DFT results

Q: What does r2SCAN give for Y$_{2}$Sc$_{3}$Cu$_{2}$ (C2/m, #12)?
A: The calculated VBM–CBM gap is 0.00 eV.

Task: estimate the r2SCAN result for PdPtCu$_{3}$ (C2/m, #12).
Answer: calculated VBM–CBM gap 0.00 eV

Task: estimate the HSE06 result for C$_{12}$H$_{16}$Cl$_{2}$CuN$_{4}$O$_{8}$ (P$\bar{1}$, #2).
Answer: calculated VBM–CBM gap 4.06 eV

Q: What does HSE06 give for BaNd$_{2}$MnS$_{5}$ (I4/mcm, #140) (remark: 4f levels left out)?
A: The calculated VBM–CBM gap is 2.09 eV.

Q: What does r2SCAN+rVV10 give for SrTeBr$_{6}$ (C2/m, #12)?
A: The calculated VBM–CBM gap is 2.53 eV.

Task: estimate the HSE06 result for Na₃AlBi₂ (Ibam).
Answer: calculated VBM–CBM gap 0.70 eV

Task: estimate the HSE06 result for SrNiRuAs$_{2}$ (I$\bar{4}$m2, #119).
Answer: calculated VBM–CBM gap 0.00 eV

Q: What does HSE06 give for Cu$_{2}$Au$_{4}$Zn (I4/mmm, #139)?
A: The calculated VBM–CBM gap is 0.00 eV.

Task: estimate the HSE06 result for Sr3InO (C2/c).
Answer: calculated VBM–CBM gap 0.00 eV

Task: estimate the r2SCAN result for ordered Mg$_{0.5}$Cd$_{0.5}$O (I$\bar{4}$2d, #122).
Answer: calculated VBM–CBM gap 1.67 eV

Task: estimate the HSE06 result for K$_{3}$Pu$_{2}$HfSe$_{6}$ (C2/m, #12).
Answer: calculated VBM–CBM gap 0.00 eV

Task: estimate the r2SCAN result for ScInTeO6 (P-31c).
Answer: calculated VBM–CBM gap 2.65 eV

Q: What does r2SCAN+rVV10 give for Ca2PbHgCl8 (P2/m)?
A: The calculated VBM–CBM gap is 2.97 eV.

Task: estimate the r2SCAN+rVV10 result for zinc pertechnetate (P-3m1, No. 164).
Answer: calculated VBM–CBM gap 3.56 eV

Q: What does r2SCAN give for ordered Na$_{0.5}$Li$_{0.5}$LaS$_{2}$ (Imma, #74)?
A: The calculated VBM–CBM gap is 2.70 eV.

Task: estimate the HSE06 result for SrBiO$_{3}$ (R$\bar{3}$, #148).
Answer: calculated VBM–CBM gap 1.32 eV